clean m-HfO₂(001), Cl atom (bonded to Cl, and to O and Hf of the surface) of intact adsorbed Cl2, adsorbed at a surface density of 0.95 × 10¹⁴ per cm² by r²SCAN ΔSCF on r²SCAN+rVV10 geometries (remark: not checked against measurements; the surface is metastable, as it has a lower form; partly dissociated, with a bond stretched by over 18%; at best metastable, as a reacted form is lower; a bond of the surface opens; less sure, as electrons probably drifted into a level that the hole pulls down) → Cl 2p3/2 core-level shift with respect to Cl bound to another Cl in gaseous Cl₂ -1.37 eV, final-state contribution to the Cl 2p3/2 core-level shift relative to Cl bonded to Cl in gas-phase Cl₂ -2.52 eV
TiN(111), with a full layer of NH in the places of the next N, Cl atom (in ClF, which has no bond to the surface; bonded to F; accepting 2 H bonds from N) of reacted ClF3 (split into ClF2 (on Ti) and F (on Ti)), coverage 1.08 per nm² by r²SCAN ΔSCF on r²SCAN+rVV10 geometries (remark: not checked against measurements; an idealized termination; other products may be lower; a charge-transfer final state, so the main line may lie higher) → Cl 2p3/2 BE shift from Cl with 3 bonded F neighbors in ClF₃ vapor (WF of the adsorbate-free surface added) -11.41 eV, final-state (FS) term of the Cl 2p3/2 CLS (ref. Cl bound to 3 F in ClF₃ gas, adsorbate-free surface WF added) -4.94 eV
Si₀.₅Ge₀.₅(100)-p(2×2) (clean, asymmetric-dimer model), Cl atom (bonded to Hf, and to Si of the surface; one of 2 alike) of intact adsorbed HfCl4, adsorbed at a surface density of 0.82 × 10¹⁴ per cm² by PBEsol ΔSCF on r²SCAN+rVV10 geometries (remark: not checked against measurements; one random arrangement of the alloy) → Cl 2p3/2 binding energy minus that of Cl bonded to Hf in gaseous HfCl₄ -1.51 eV
(101)-oriented α-cristobalite SiO₂ with 4.9 × 10¹⁴ surface OCH₃ groups/cm², Cl atom (bonded to C of the surface) of reacted AlCl3 (split into AlCl2 (on O) and CH3Cl (with CH3 from the slab, with no bond to the surface)), adsorbed at a surface density of 0.61 × 10¹⁴ per cm² by PBEsol ΔSCF on r²SCAN+rVV10 geometries (remark: not checked against measurements; other products may be lower) → Cl 2p3/2 binding energy minus that of Cl bonded to Al in gaseous AlCl₃ -2.07 eV
hydroxylated bixbyite In₂O₃(111) substrate with 3.4 × 10¹⁴ bridging OH groups/cm², Cl atom (in Cl3Hf; bonded to Hf; accepting an H bond from O; one of 2 alike) of reacted HfCl4 (split into Cl3Hf (on In and O) and Cl (on In)), adsorbed at a surface density of 0.56 × 10¹⁴ per cm² by PBEsol ΔSCF on r²SCAN+rVV10 geometries (remark: not checked against measurements; other products may be lower) → Cl 2p3/2 binding energy minus that of Cl bonded to Hf in gaseous HfCl₄ -3.40 eV
bare Pt(111), Cl atom (in Cl3Si; bonded to Si; one of 2 alike) of reacted SiHCl3 (split into Cl3Si (on Pt) and H (on Pt)), coverage 0.94 per nm² by r²SCAN ΔSCF on r²SCAN+rVV10 geometries (remark: not checked against measurements; other products may be lower) → Cl 2p3/2 BE shift (after adding the work function of the surface without adsorbates, reference: Cl attached to Si in SiHCl₃ vapor) -2.02 eV, Cl 2p3/2 BE shift, initial-state part (adsorbate-free surface WF added, reference: Cl bonded to Si in gas-phase SiHCl₃) 0.21 eV, electronic relaxation part of the work-function-corrected chlorine 2p3/2 XPS shift vs. Cl attached to Si in SiHCl₃ vapour (Φ of the adsorbate-free surface added) -2.23 eV
MgO with a hydroxylated (111) face carrying bridging OH at an areal density of 13.1 nm⁻², Cl atom (in Cl3Ti; bonded to Ti; accepting an H bond from O; Cl-Ti 2.46 Å) of the adsorbed product of the step O-H* + TiCl4 → O-TiCl3* + HCl, adsorbed at a surface density of 1.09 × 10¹⁴ per cm² by r²SCAN ΔSCF on r²SCAN+rVV10 geometries (remark: not checked against measurements; the product may have lower forms) → Cl 2p3/2 binding energy minus that of Cl bonded to Ti in gaseous TiCl₄ -5.48 eV, ΔBE_initial(Cl 2p3/2) vs. Cl bonded to Ti in TiCl₄(g) -4.69 eV, core-hole screening part of the Cl 2p3/2 CLS relative to Cl bonded to Ti in an isolated TiCl₄ molecule -0.79 eV
clean (010)-oriented NiSi surface (Pnma convention, b shorter than a and c), Cl atom (in Cl4W; bonded to W, and to Si of the surface) of reacted WCl5 (split into Cl4W (on Ni and Si) and Cl (on Si)), adsorbed at a surface density of 0.89 × 10¹⁴ per cm² by PBEsol ΔSCF on r²SCAN+rVV10 geometries (remark: not checked against measurements; the thin slab distorts; the surface is metastable, as it has a lower form; other products may be lower) → Cl 2p3/2 BE shift (after adding the work function of the surface without adsorbates, reference: Cl attached to H in HCl vapor) -3.49 eV
clean α-Al₂O₃(0001) slab, Cl atom (in Cl3Si; bonded to Si, and to Al of the surface; one of 2 alike) of the adsorbed product of the step SiCl3* → SiCl2* + Cl* (earlier: Si2Cl6 dissociates at its bond to SiCl3; SiCl3 = trichlorosilyl), adsorbed at a surface density of 0.73 × 10¹⁴ per cm² by r²SCAN ΔSCF on r²SCAN+rVV10 geometries (remark: not checked against measurements; the product may have lower forms) → Cl 2p3/2 binding energy minus that of Cl bonded to Si in gaseous Si₂Cl₆ -2.09 eV, ΔBE_initial(Cl 2p3/2) vs. Cl bonded to Si in Si₂Cl₆(g) -0.89 eV, core-hole screening part of the Cl 2p3/2 CLS relative to Cl bonded to Si in an isolated Si₂Cl₆ molecule -1.20 eV
gaseous dichlorodioxomolybdenum (MoO2Cl2), Cl atom (bonded to Mo; one of 2 alike), single molecule in vacuum by all-electron r²SCAN ΔSCF on r²SCAN+rVV10 geometries (remark: its lab check passed, but lacked some of these elements) → Cl 2p3/2 binding energy minus that of Cl bonded to H in gaseous HCl -0.83 eV
clean m-ZrO₂(001), Cl atom (bonded to Zr of the surface) of reacted MoO2Cl2 (split into ClMoO2 (on O and Zr) and Cl (on Zr)), adsorbed at a surface density of 0.93 × 10¹⁴ per cm² by PBEsol ΔSCF on r²SCAN+rVV10 geometries (remark: not checked against measurements; the surface is metastable, as it has a lower form; other products may be lower) → Cl 2p3/2 binding energy minus that of Cl bonded to Mo in gaseous MoO₂Cl₂ -3.27 eV